DFT results

AuYO2 [#166]
functional: r²SCAN+rVV10
density ρ: 8.09 g/cm3
energy above the convex hull of competing phases: 90 meV/atom
cohesive energy per atom: 5.92 eV atom⁻¹

CdHg3Te4 [#38]
functional: r²SCAN+rVV10
density ρ: 6.94 g/cm3
cohesive energy per atom: 1.89 eV atom⁻¹
DOS(EF): 0.002 per eV per atom

Na8Sr3MgNi4F24 [P1]
functional: r2SCAN meta-GGA
density ρ: 3.85 g/cm3
energy above the convex hull of competing phases: 29 meV/atom
cohesive energy per atom: 4.48 eV atom⁻¹

RuLuO4 [#18]
functional: r2SCAN meta-GGA
density ρ: 7.87 g/cm3
energy above the convex hull of competing phases: 97 meV/atom
cohesive energy per atom: 5.84 eV atom⁻¹

ZrNi4Al8 [R-3m]
functional: r2SCAN meta-GGA
density ρ: 4.47 g/cm3
energy above the convex hull of competing phases: 159 meV/atom
cohesive energy per atom: 4.55 eV atom⁻¹
DOS(EF): 0.44 per eV per atom

Mn2Li2O5 [#5]
functional: r²SCAN+U
density ρ: 4.10 g/cm3
energy above the convex hull of competing phases: 42 meV/atom

TiNdGe [#129]
functional: DFT (PBE)
density ρ: 6.47 g/cm3
energy above the convex hull of competing phases: -3 meV/atom

NiCaSi2 [#63]
functional: r2SCAN meta-GGA
density ρ: 3.86 g/cm3
cohesive energy per atom: 4.63 eV atom⁻¹
DOS(EF): 0.39 per eV per atom

NiY6I10 [#2]
functional: r²SCAN+rVV10
density ρ: 5.02 g/cm3
energy above the convex hull of competing phases: -8 meV/atom
cohesive energy per atom: 4.08 eV atom⁻¹

RhCsF4 [#15]
functional: r2SCAN meta-GGA
density ρ: 5.28 g/cm3
cohesive energy per atom: 3.87 eV atom⁻¹

NH4PBr4 [#4]
functional: r²SCAN+D4
density ρ: 2.90 g/cm3
energy above the convex hull of competing phases: 33 meV/atom

ZrSc [#187]
functional: DFT (PBE)
density ρ: 4.75 g/cm3
energy above the convex hull of competing phases: 26 meV/atom
cohesive energy per atom: 5.15 eV atom⁻¹
DOS(EF): 1.78 per eV per atom

Ag2CsBr3 [#63]
functional: r²SCAN+rVV10
density ρ: 4.97 g/cm3
energy above the convex hull of competing phases: 17 meV/atom
cohesive energy per atom: 2.89 eV atom⁻¹

PuCr2O7 [#36]
functional: r2SCAN meta-GGA
density ρ: 6.52 g/cm3

FeF5 [I4/m]
functional: r²SCAN+U
density ρ: 3.20 g/cm3
DOS(EF): 0.747 per eV per atom

Au2AgCsS2 [#12]
functional: r²SCAN+rVV10
density ρ: 6.92 g/cm3
energy above the convex hull of competing phases: -10 meV/atom
cohesive energy per atom: 3.48 eV atom⁻¹